Calculated properties

chalcopyrite CdSiAs2 in I-42d
functional: PBEsol, with HSE06's band energies
acoustic phonon contribution to electron resistivity (to the nearest 5%): 5 %
τ$_{m}$ (electrons): 230 fs
μ$_{e}$ (best axis, full e–ph matrix elements): 5000 cm² V⁻¹ s⁻¹
magnitude of the Seebeck coefficient at an electron concentration of 10¹⁸ cm⁻³ in that model: 170 μV K⁻¹
electron density-of-states effective mass (HSE06): 0.09 m₀
ab-plane electron mobility μ$_{e}$ for tetragonal, trigonal or hexagonal symmetry: 4100 cm² V⁻¹ s⁻¹

Cd2TeS in I-42d
functional: PBEsol, with HSE06's band energies
acoustic phonon contribution to electron resistivity (to the nearest 5%): 0.00 %
τ$_{m}$ (electrons): 61 fs
μ$_{e}$ (best axis, full e–ph matrix elements): 800 cm² V⁻¹ s⁻¹
magnitude of the Seebeck coefficient at an electron concentration of 10¹⁸ cm⁻³ in that model: 210 μV K⁻¹
electron density-of-states effective mass (HSE06): 0.13 m₀
ab-plane electron mobility μ$_{e}$ for tetragonal, trigonal or hexagonal symmetry: 770 cm² V⁻¹ s⁻¹

tetragonal ordered ZnSe$_{0.5}$S$_{0.5}$ in No. 115
functional: PBEsol, with HSE06's band energies
acoustic phonon contribution to electron resistivity (to the nearest 5%): 0.00 %
τ$_{m}$ (electrons): 53 fs
μ$_{e}$ (best axis, full e–ph matrix elements): 520 cm² V⁻¹ s⁻¹
magnitude of the Seebeck coefficient at an electron concentration of 10¹⁸ cm⁻³ in that model: 230 μV K⁻¹
electron density-of-states effective mass (HSE06): 0.17 m₀
percentage of hole resistivity due to acoustic phonon scattering (rounded to the nearest 5%): 5 %

tetragonal AlCd$_{2}$AgTe$_{4}$ in No. 82, carriers: electrons
functional: PBEsol, with HSE06's band energies
acoustic phonon contribution to electron resistivity (to the nearest 5%): 0.00 %
electron density-of-states effective mass (HSE06): 0.12 m₀

1T-platinum(IV) sulfide in No. 164
functional: PBEsol, with HSE06's band energies
acoustic phonon contribution to electron resistivity (to the nearest 5%): 50 %
τ$_{m}$ (electrons): 100 fs
μ$_{e}$ (best axis, full e–ph matrix elements): 460 cm² V⁻¹ s⁻¹
magnitude of the Seebeck coefficient at an electron concentration of 10¹⁸ cm⁻³ in that model: 460 μV K⁻¹
electron density-of-states effective mass (HSE06): 1.40 m₀
electron mobility μ$_{e}$ parallel to the basal plane: 460 cm² V⁻¹ s⁻¹

CdI2-type tin(IV) selenide
functional: PBEsol, with HSE06's band energies
acoustic phonon contribution to electron resistivity (to the nearest 5%): 10 %
τ$_{m}$ (electrons): 18 fs
μ$_{e}$ (best axis, full e–ph matrix elements): 99 cm² V⁻¹ s⁻¹
magnitude of the Seebeck coefficient at an electron concentration of 10¹⁸ cm⁻³ in that model: 470 μV K⁻¹
electron density-of-states effective mass (HSE06): 1.28 m₀
electron mobility μ$_{e}$ parallel to the basal plane: 99 cm² V⁻¹ s⁻¹